Within HSE06, Fe2SeSi (No. 63) is found to have a magnetic moment per atom of 1.27 μ_B/atom.